Computed values

monoclinic In3Te2S2 (C2/m) by DFT (PBEsol) -> mean distance from In to its 6 nearest neighbours 2.839 Å